Calculated properties

Q: What does DFT (LDA) give for the (101) surface of Li2PdH4 (I4/mmm) (3.7 Å film)?
A: The electron affinity χ is 3.43 eV.